Calculated properties

According to PBEsol, Br2 Ca3 Fe2 O5 [No. 139] (cell parameters taken from Ca₃Fe₂O₅Cl₂) has a net magnetic moment μ of 0.5 μB per atom.

At the PBEsol level, ordered Mg₀.₅Zn₀.₅SnP₂O₈ [No. 12] shows a heat of formation of -2.1 eV per atom.

According to HSE06, Al1 S1 Sb1 Zn1 [No. 160] (cell parameters taken from CdAlSbS) has a computed minimum vertical band gap of 0.572 eV.

According to PBEsol, Ag1 Al3 Ti2 [No. 194] has a heat of formation of -0.3 eV per atom.